Computed values

- α-cristobalite SiO2(101) surface with 4.9 single silanol groups per nm², band of the skeletal bend at O bonded to C and Hf (mixed with the skeletal bend at Hf bonded to two Cl and four O; one mode per cell) at the reacting site after the step O-HfCl3* + HCOOH → O-HfCl2(O2CH)* + HCl (earlier: HfCl4 binds at O-H and loses Cl as HCl), slab model with a cell area of 1.6 nm²: rev-vdW-DF2 (remark: such values missed their lab check in r2SCAN+rVV10; the product may have lower forms) harmonic wavenumber 807 cm-1